Calculated properties

* Bi₂AcLi₃ (space group P-3m1), (11-20) slab, 4.8 Å slab: DFT-PBEsol ionization potential 3.71 eV
* Ta₂PtS₆ (space group C2/m), two-dimensional crystal, 1-layer slab: rVV10 electronic DOS in a window of about ±0.2 eV centered on the Fermi energy 0.136 states/eV per atom
* InCu₅ (space group Cmmm), Ni-for-Cu substitution (Ni_Cu) (site 1 of 3), 1 of 30 replaced: hybrid DFT (HSE06) substitution energy E_sub -0.05 eV
* Ni₂La₂Ca (space group Cmmm): DFT (r2SCAN) unit cell dimension a 4.192 Å, b lattice parameter 16.57 Å, lattice parameter c 3.842 Å, calculated density 5.416 g cm⁻³, average nearest-neighbor distance ⟨dNN⟩ 2.900 Å, shortest interatomic contact 2.683 Å
* BiTlLi₂Cl₆ (space group R-3), neutral Tl self-interstitial (Tlᵢ), 30-atom supercell: r2SCAN+rVV10 total spin moment ms of the cell 1 Bohr magnetons, maximum local spin moment 0.378 Bohr magnetons
* BiSb₃SeTe₅ (space group Cm), two-dimensional crystal, thickness of 2 layers: r2SCAN+D3(BJ) cleaving energy 0.33 J m-2
* TaZr₃N₂ (space group Cmcm): DFT (r2SCAN) electronic DOS in a window of about ±0.4 eV centered on the Fermi energy 0.409 states/eV per atom
* Cs₂CO₃ (dicesium carbonate) (space group P2₁/c): DD-r2SCANH theoretical widest DOS gap near the Fermi level EF 7.371 eV, theoretical gap between the highest occupied and lowest unoccupied levels 7.371 eV